DFT results

compound	space group	case	theory	result
Hg5CdS3Se3	No. 156	on the lattice of Hg5ZnS3Se3	DFT (r2SCAN)	⟨d_NN⟩ 2.569 angstrom; mean distance between the cadmium site and the 4 closest atoms 2.586 angstrom
PdN2F14	No. 87	+4.5% biaxial strain in the (001) plane, other dimensions held	HSE06+D3	⟨d_NN⟩ 1.560 angstrom; shortest Pd nearest-neighbour distance 1.910 angstrom; longest Pd bond length in the first coordination shell 1.917 angstrom
AgCu2Al	No. 6	+2.4% uniaxial strain along [010], other dimensions held	DFT (r2SCAN)	⟨d_NN⟩ 2.598 angstrom; shortest Cu nearest-neighbour distance 2.547 angstrom; longest Cu bond length in the first coordination shell 2.846 angstrom
BaVNiAs2	No. 119	spins up-up-down	DFT-PBEsol	⟨d_NN⟩ 2.593 angstrom
Sc2Cu6Ge	C2/m	+3% uniaxial strain along [100], other dimensions held	DFT (r2SCAN)	⟨d_NN⟩ 2.469 angstrom; shortest Sc nearest-neighbour distance 2.788 angstrom; longest Sc bond length in the first coordination shell 3.512 angstrom
Ru5Ni2Si2Ge2	No. 156	on the lattice of Co5Ni2Si2Ge2	DFT (r2SCAN)	⟨d_NN⟩ 2.345 angstrom; mean radius of the first coordination shell around the ruthenium site 2.522 angstrom
Ba4Ge3O10	No. 139	on the lattice of Ba4Sn3O10	DFT (r2SCAN)	⟨d_NN⟩ 2.157 angstrom; mean distance between the germanium site and the 6 closest atoms 2.015 angstrom
NiGe2P3	No. 8	on the lattice of NiSi2P3	DFT (r2SCAN)	⟨d_NN⟩ 2.183 angstrom; mean distance between the germanium site and the 4 closest atoms 2.314 angstrom
LaCu6As2	No. 123	on the lattice of SrCu6As2	DFT (r2SCAN)	⟨d_NN⟩ 2.554 angstrom; mean distance between the lanthanum site and the 16 closest atoms 3.389 angstrom
Nb3S5Se	No. 156	on the lattice of Re3S5Se	r2SCAN+D3(BJ)	⟨d_NN⟩ 2.465 angstrom; mean distance between the niobium site and the 6 closest atoms 2.474 angstrom
Nb2CoCu	No. 139	+3% uniaxial strain along [110], other dimensions held	DFT (r2SCAN)	⟨d_NN⟩ 2.584 angstrom; shortest Nb nearest-neighbour distance 2.512 angstrom; longest Nb bond length in the first coordination shell 3.047 angstrom
K2O	-	nanosheet, on the lattice of Tl2O	DFT (r2SCAN)	⟨d_NN⟩ 2.470 angstrom; out-of-plane distance between the outermost atoms 2.803 angstrom; mean distance between the potassium site and the 3 closest atoms 2.470 angstrom